DFT results

| Crystal | Symmetry | System | Theory | Remark | Result |
|---|---|---|---|---|---|
| AlBAsSb | Pmm2 | +4.5% uniaxial strain along [001] | LDA | - | density of electronic states g(E) within roughly 0.2 eV on either side of the Fermi level 0.100 states/eV per atom |
| NiCuZnAl | P4mm, no. 99 | on the lattice of PdCuZnAl | HISS+SOC | - | density of electronic states g(E) within roughly 0.2 eV on either side of the Fermi level 0.250 states/eV per atom; mean carrier speed at the Fermi energy 11.39 10⁵ m/s |
| Sb4AlNAs4 | I-4 | +1% uniaxial strain along [110], other dimensions held | LDA | - | density of electronic states g(E) within roughly 0.2 eV on either side of the Fermi level 0.147 states/eV per atom |
| Ag$_2$In | Cmcm, no. 63 | -1.5% biaxial strain in the (001) plane | PBEsol | - | density of electronic states g(E) within roughly 0.2 eV on either side of the Fermi level 0.288 states/eV per atom; energy difference ΔE with respect to the unstrained lattice 3.330 meV/atom; average in-plane stress (σ$_{xx}$ + σ$_{yy}$)/2 (tensile > 0) -1.969 GPa |
| TaMo$_3$ | P4/mmm, no. 123 | - | PBEsol | - | density of electronic states g(E) within roughly 0.2 eV on either side of the Fermi level 0.505 states/eV per atom; mean carrier speed at the Fermi energy 6.757 10⁵ m/s; Voigt–Reuss–Hill shear modulus 116.4 GPa; Young's modulus (Voigt–Reuss–Hill average) 304.5 GPa; elastic stiffness coefficient c$_{11}$ 464.4 GPa; elastic stiffness coefficient c$_{12}$ 165.6 GPa |
| Ir2Hg5 | C2/m | - | PBEsol | - | density of electronic states g(E) within roughly 0.2 eV on either side of the Fermi level 0.623 states/eV per atom; Voigt–Reuss–Hill shear modulus 24.06 GPa; Young's modulus (Voigt–Reuss–Hill average) 66.76 GPa; ν (Hill average) 0.388; polycrystalline longitudinal sound velocity 2.940 km s⁻¹; transverse acoustic velocity v$_T$ in polycrystalline form 1.259 km s⁻¹ |
| PtCuGa | P63/mmc | - | PBEsol | - | density of electronic states g(E) within roughly 0.2 eV on either side of the Fermi level 0.292 states/eV per atom |
| IrPt$_2$Al$_2$ | P$\bar{3}$m1, no. 164 | at 5 GPa | HSE06 | - | density of electronic states g(E) within roughly 0.2 eV on either side of the Fermi level 0.199 states/eV per atom |
| ZrCoGe$_2$Si$_2$ | R3m, no. 160 | - | r²SCAN | - | density of electronic states g(E) within roughly 0.2 eV on either side of the Fermi level 0.262 states/eV per atom; ħω_p (directional average) 3.960 eV; in-plane Drude plasma frequency 3.722 eV; Drude ħω_p (c-axis component) 4.398 eV; bulk resistivity × MFP, directional mean 19.73 10⁻¹⁶ Ω m²; ρλ figure of merit for basal-plane transport 21.95 10⁻¹⁶ Ω m² |
| 3R-TaSe$_2$ | - | at 4 GPa | rev-vdW-DF2 | - | density of electronic states g(E) within roughly 0.2 eV on either side of the Fermi level 0.790 states/eV per atom; mean carrier speed at the Fermi energy 2.853 10⁵ m/s |
| Sr2PtPd3 | R-3m | - | WC | - | density of electronic states g(E) within roughly 0.2 eV on either side of the Fermi level 0.533 states/eV per atom |
| BaPt2 | Fd-3m | - | PBEsol | - | density of electronic states g(E) within roughly 0.2 eV on either side of the Fermi level 0.582 states/eV per atom; ħω_p (directional average) 3.728 eV; bulk resistivity × MFP, directional mean 17.24 10⁻¹⁶ Ω m² |
| Ca2PdAuP2 | P-6m2 | - | vdW-DF-cx | - | density of electronic states g(E) within roughly 0.2 eV on either side of the Fermi level 0.306 states/eV per atom |
| Cu$_6$SnSb | Fm$\bar{3}$m, no. 225 | on the lattice of Rh6SnSb | PBEsol | - | density of electronic states g(E) within roughly 0.2 eV on either side of the Fermi level 0.293 states/eV per atom |
| CrB-type NbB | Cmcm, no. 63 | - | LDA | - | density of electronic states g(E) within roughly 0.2 eV on either side of the Fermi level 0.237 states/eV per atom; mean carrier speed at the Fermi energy 6.030 10⁵ m/s |
| AgCuSb | F$\bar{4}$3m, no. 216 | -4.5% biaxial strain in the (001) plane, other dimensions held | LDA+SOC | - | density of electronic states g(E) within roughly 0.2 eV on either side of the Fermi level 0.315 states/eV per atom; mean carrier speed at the Fermi energy 10.11 10⁵ m/s |
| TiCr$_5$ | C2/m, no. 12 | -1.6% biaxial strain in the (010) plane | r2SCAN+rVV10 | - | density of electronic states g(E) within roughly 0.2 eV on either side of the Fermi level 0.624 states/eV per atom |
| Sc$_4$Sb$_3$Se | Pm$\bar{3}$m, no. 221 | on the lattice of Sc4As3Se | r2SCAN+SOC | - | density of electronic states g(E) within roughly 0.2 eV on either side of the Fermi level 0.239 states/eV per atom |
| Ge2GaSbSe5 | R3m | - | optB86b-vdW | - | density of electronic states g(E) within roughly 0.2 eV on either side of the Fermi level 0.257 states/eV per atom |
| rock-salt HfN | Fm$\bar{3}$m, no. 225 | +1.6% uniaxial strain along [111], other dimensions held | HSE06 | - | density of electronic states g(E) within roughly 0.2 eV on either side of the Fermi level 0.267 states/eV per atom; mean carrier speed at the Fermi energy 12.16 10⁵ m/s; energy difference ΔE with respect to the unstrained lattice 3.695 meV/atom; σ (uniaxial, tension positive) 6.624 GPa |
| AgF2 | P21/c | +0.5% biaxial strain in the (001) plane | r²SCAN | - | density of electronic states g(E) within roughly 0.2 eV on either side of the Fermi level 0.439 states/eV per atom; energy difference ΔE with respect to the unstrained lattice 0.057 meV/atom; average in-plane stress (σ$_{xx}$ + σ$_{yy}$)/2 (tensile > 0) 0.095 GPa |
| Hf$_2$VPt | Fm$\bar{3}$m, no. 225 | - | AM05+SOC | - | density of electronic states g(E) within roughly 0.2 eV on either side of the Fermi level 1.014 states/eV per atom; maximum local spin moment 0.969 μB; maximum absolute site-resolved orbital moment m$_{orb}$ 0.030 μB |
| TaWSi2 | Pm | on the lattice of TaWAl2 | HSE06 | - | density of electronic states g(E) within roughly 0.2 eV on either side of the Fermi level 0.514 states/eV per atom; mean carrier speed at the Fermi energy 3.860 10⁵ m/s |
| NaCl-type GaP | - | - | r²SCAN | - | density of electronic states g(E) within roughly 0.2 eV on either side of the Fermi level 0.508 states/eV per atom; mean carrier speed at the Fermi energy 8.082 10⁵ m/s |
| CrAu$_2$Pd | P4/mmm, no. 123 | - | LDA | - | density of electronic states g(E) within roughly 0.2 eV on either side of the Fermi level 0.623 states/eV per atom; mean carrier speed at the Fermi energy 3.262 10⁵ m/s; DOS spin polarization near E$_F$ 84.09 %; maximum local spin moment 3.625 μB |
| Co$_4$Zn | I4/m, no. 87 | at 8 GPa | LDA | - | density of electronic states g(E) within roughly 0.2 eV on either side of the Fermi level 1.288 states/eV per atom; DOS spin polarization near E$_F$ -64.81 %; maximum local spin moment 1.382 μB |
| W$_4$Cu | I4/mmm, no. 139 | - | HSE06 | - | density of electronic states g(E) within roughly 0.2 eV on either side of the Fermi level 0.612 states/eV per atom |
| LaZr2Ni | P4/mmm | - | HSE06 | - | density of electronic states g(E) within roughly 0.2 eV on either side of the Fermi level 0.799 states/eV per atom; mean carrier speed at the Fermi energy 3.593 10⁵ m/s |
| Y2NiPtC | P4/mmm | - | HSE06 | - | density of electronic states g(E) within roughly 0.2 eV on either side of the Fermi level 0.346 states/eV per atom; Voigt–Reuss–Hill shear modulus 58.77 GPa; Young's modulus (Voigt–Reuss–Hill average) 152.6 GPa; elastic stiffness coefficient c$_{11}$ 225.0 GPa; elastic stiffness coefficient c$_{12}$ 65.17 GPa; elastic stiffness coefficient c$_{13}$ 63.58 GPa |
| Y4AgAl3 | Pmmm | - | r²SCAN | - | density of electronic states g(E) within roughly 0.2 eV on either side of the Fermi level 0.583 states/eV per atom |
| A15 V$_3$Rh | - | - | r²SCAN | doubtful: the average over energy may be far from the value at the Fermi level itself, and can even change the other way | density of electronic states g(E) within roughly 0.2 eV on either side of the Fermi level 0.654 states/eV per atom |
| MnAu$_5$ | P$\bar{6}$2m, no. 189 | at 3 GPa | TM | - | density of electronic states g(E) within roughly 0.2 eV on either side of the Fermi level 0.413 states/eV per atom; DOS spin polarization near E$_F$ -29.46 %; maximum local spin moment 4.019 μB |